Computed values

| Crystal | Symmetry | System | experiment | Method | Remark | Result |
|---|---|---|---|---|---|---|
| Cu2ScAlO4 | No. 164 | - | - | DFT (PBEsol) | - | electron effective mass 0.60 m0 |
| PbSi3C4 | P3m1 | - | - | DFT (PBE) | - | electron effective mass 0.35 m0 |
| Ti3AlC2 | No. 194 | +0.5% biaxial strain parallel to (0001) | - | DFT (PBEsol) | - | near-Fermi-level density of states (DOS, window half-width ≈ 0.4 eV) 0.320 states/eV per atom; elastic strain energy 0.780 meV atom⁻¹; mean in-plane stress (negative in compression) 2.046 GPa |
| Co2PdPtCu4 | No. 99 | - | - | WC | - | near-Fermi-level density of states (DOS, window half-width ≈ 0.2 eV) 0.747 states/eV per atom; spin polarization near the Fermi level -49.78 %; maximum spin magnetic moment on a single atom 1.766 Bohr magnetons |
| LuGaO3 | No. 194 | +1% biaxial strain parallel to (0001) | - | DFT (PBEsol) | - | volume per atom 11.8 Å3/atom |
| SnPtSe2S2 | - | sheet, ε_biax = +4.5% in plane | - | DFT (PBE) | - | minimum optical phonon frequency ω_min at the Γ point (imaginary modes negative) 84.93 cm^-1 |
| NbWAsP3 | No. 8 | +2.4% biaxial strain parallel to (001) | - | rev-vdW-DF2 | - | computed E_gap 0.00 eV |
| ordered Cd0.2Zn0.8S0.6Se0.4 | No. 160 | - | - | r2SCAN+D4 | - | ΔHf -0.89 eV atom⁻¹ |
| Th3Pb2 | P4/mbm | - | - | DFT (PBEsol) | - | volume per atom 30.5 Å3/atom |
| In2NiAg2Cu7 | No. 25 | - | - | MACE-MPA-0 (machine-learned potential) | without LO-TO splitting | maximum zone-center phonon frequency (no LO-TO splitting) 202 cm^-1 |
| In4PAs2Sb | Amm2 | - | - | optB88-vdW | - | volume per atom 30.9 Å3/atom |
| AuAgPd2In2 | No. 187 | - | - | PET-OMat-S (machine-learned potential) | without LO-TO splitting | maximum zone-center phonon frequency (no LO-TO splitting) 178 cm^-1 |
| ordered SnS0.25Se0.25Te0.5 | No. 10 | - | - | DFT (PBE) | without LO-TO splitting | maximum zone-center phonon frequency (no LO-TO splitting) 144 cm^-1 |
| CsRbPb2Cl6 | P4/mmm | - | - | DFT (r2SCAN) | - | computed min. direct gap 2.348 eV |
| cubic WO3 | - | under uniaxial strain of +1% in the [001] direction | unstrained WO3 (P21/c): band gap = 2.8 eV (approximate) | HSE06@PBE | - | computed E_gap 2.13 eV |
| MoAg | No. 166 | - | - | DFT (LDA) | - | near-Fermi-level density of states (DOS, window half-width ≈ 0.2 eV) 0.719 states/eV per atom; relative total energy (Cmmm phase taken as zero) 18.33 meV atom⁻¹ |
| Ca5CdO6 | No. 8 | +1.5% uniaxial deformation along [100], cell otherwise fixed | - | DFT (PBEsol) | doubtful | directionally averaged hole effective mass (harmonic mean) 2.133 m0 |
| Ba2Sn3 | No. 71 | - | - | DFT (r2SCAN) | - | near-Fermi-level density of states (DOS, window half-width ≈ 0.2 eV) 0.497 states/eV per atom |
| β-Si3N4 | - | -2% biaxial strain parallel to (0001) | unstrained Si3N4 (c (cubic), Fd-3m): band gap = 4.8 eV | HSE06@PBE | - | computed min. direct gap 5.750 eV |
| ordered Ta0.5Nb0.5C | No. 44 | - | - | DFT (r2SCAN) | - | near-Fermi-level density of states (DOS, window half-width ≈ 0.2 eV) 0.790 states/eV per atom; mean magnitude of the group velocity on the Fermi surface 3.232 10⁵ m/s |
| SrCd2As2 | No. 164 | under uniaxial strain of +3% in the [1-100] direction | - | optB88-vdW | - | elastic strain energy 5.582 meV atom⁻¹; σ (uniaxial, tension positive) 2.232 GPa |
| Lu3CuS3Te2 | No. 189 | +3% biaxial strain parallel to (10-10) | - | B3LYP | - | computed E_gap 2.75 eV |
| Nb3S4Se2 | - | sheet | - | DFT (PBEsol) | - | mean nearest-neighbour distance 2.478 angstrom; thickness between the outermost atoms 3.462 angstrom; length of lattice vector a 3.343 angstrom; unit cell dimension b 17.33 angstrom; mean distance d_avg of the 6 nearest atoms from the Nb site 2.502 angstrom |
| wurtzite GaN | P63mc | +2.4% biaxial strain in the (10-10) plane | - | GFN1-xTB (tight binding) | - | elastic strain energy 8.926 meV atom⁻¹; mean in-plane stress (negative in compression) 4.440 GPa |